Calculated properties

Task: estimate the r2SCAN+rVV10 result for Ba2HgPdO4 (P4/mmm).
Answer: E_f -1.8 eV per atom